First-principles data

[r²SCAN] tetragonal AlCuCo (I4mm), (110) facet, slab thickness = 4.0 Å (remark: doubtful): work function φ = 4.5 eV
[rev-vdW-DF2] WMoTe4 (C2/m): average spacing between adjacent layers = 7.068 Å
[PBE+D3(BJ)] rhombohedral AlGa5As6 (R3), neutral As_Al center, 48-atom host supercell (remark: doubtful): total magnetization of the cell = 0.001 μB
[r²SCAN+D3(BJ)] Cs2MoTlF6 (Fm-3m), (110) surface, 13.5 Å film: largest atomic spin magnetic moment = 1.690 μB